Simulation summary

We ran r2SCAN+rVV10 on a surface Al atom (bonded to 9 Al, and to W of the adsorbate; 0.2 Å above the adsorbate-free surface's top heavy atom) beside the adsorbed product of the step W(CO)5* → W(CO)4* + CO* (earlier: W(CO)6 dissociates at its bond to CO) on adsorbate-free Al(111) (coverage 0.91 per nm²) (remark: the product may have lower forms) and found that its shortest bond length Al-Al is 2.81 Å, its longest bond length Al-Al is 2.99 Å and its bond length Al-W (to the adsorbate) is 3.13 Å.